## 2H-WSe2, at 1 GPa
rev-vdW-DF2 results
calculated minimum direct band gap: 1.538 eV
observed: WSe2 (2H, P63/mmc) at ambient pressure: smallest direct gap 1.78 eV (single crystal, 117 K, A exciton series limit, n = 2 to 5, thickness above 200 nm, exciton absorption series)

## monoclinic TaPt5 in C2/m, no. 12, +1.5% biaxial strain in the (001) plane
HSE06 results
average DOS within approximately ±0.2 eV of the Fermi level: 0.450 states/eV per atom
E(ε) − E(0): 7.276 meV/atom
avg. in-plane stress (+ = tension): 4.886 GPa